Simulation summary

| Compound | Case | Functional | Mean distance from S to 4 Zn neighbours (for the defect's S) [Å] | Net spin moment [μB] |
|---|---|---|---|---|
| ZnO | S substitutional on O paired with a vacancy on the O sublattice, defect charge 0, Cs point symmetry | r2SCAN meta-GGA | 2.257 | 0 |